According to r2SCAN meta-GGA, Bi2 In1 O6 Y1 [Pc, no. 7] (-1.2% isotropic strain within the (001) plane) has a lattice constant a of 5.633 Å, a lattice constant b of 6.015 Å, a lattice constant c of 10.25 Å, a density of 8.128 g/cm³, a mean distance to the nearest neighbour of 2.179 Å and a shortest distance from In to its first shell of neighbours of 2.140 Å. According to MACE-MPA-0 (machine-learned potential), Co4 Ge4 Ta1 V3 [Cm, no. 8] has an energy of formation of -0.3 eV/atom. According to r2SCAN meta-GGA, TiNb2Ge2 [P4/mbm] (on the lattice of TiNb2Si2) has a calculated band gap of 0.0 eV. At the revTPSS level, Hf3 Sn2 Ta1 [P-3m1, no. 164] shows a density of states within about 0.2 eV of the Fermi level of 0.514 states/eV per atom. At the r2SCAN meta-GGA level, Cd1 Cu2 Hf1 Se4 [Ama2, no. 40] shows a volume of 25 Å³/atom. According to DD-PBE0, Al3 As2 In1 P2 [P3m1, no. 156] (uniaxially strained by -1.5% along [11-20], zero transverse strain) has a calculated smallest direct gap of 2.275 eV. At the SevenNet-0 (machine-learned potential) level, Al2 Fe1 V1 [I-4m2, no. 119] shows a volume of 13 Å³/atom. At the r2SCAN meta-GGA level, Hf2 O1 Sn1 [Fdd2, no. 43] shows a longest distance from Sn to its first shell of neighbours of 3.325 Å. At the PET-OMat-S (machine-learned potential) level, NiAs-type TiTe shows an energy of formation of -0.6 eV/atom. At the HSE12s level, O9 Pb1 Sn4 [C2, no. 5] (remark: doubtful: the cell is unstable against strain in DFT) shows a shear modulus (Hill average) of 31.93 GPa, a Young's modulus (Hill average) of 85.85 GPa, a Poisson's ratio (Hill average) of 0.344, a longitudinal speed of sound in a polycrystal of 4.615 km/s, a transverse speed of sound in a polycrystal of 2.249 km/s and an elastic Debye temperature of 301.6 K. According to PET-OMAD-S (machine-learned potential), Ge1 Hf1 O8 Si2 [P3, no. 143] has a volume of 19 Å³/atom. At the r2SCAN meta-GGA level, Cl1 F6 Na1 [R-3, no. 148] shows a hole mass (harmonic mean over directions) of 1.821 m_e and a median energy of the optical transitions of 6.083 eV.